Computed values

Al<sub>2</sub>GeTe (space group I-42d), [100]–[001] shear strain: +1.5% by B3LYP+SOC -> calculated direct band gap 2.090 eV
ZnAlAsS (space group R3m) by r2SCAN+D3(BJ) -> calculated direct band gap 1.814 eV
CuZnAs (space group P63mc) by HSE12s (remark: doubtful) -> calculated direct band gap 0.259 eV
AgCuHgGeSe4 (space group I-4), +1% biaxial strain in the (100) plane, other dimensions held by HISS -> calculated direct band gap 0.886 eV, elastic strain energy 1.936 meV/atom, average in-plane normal stress (+ tensile, − compressive) 1.221 GPa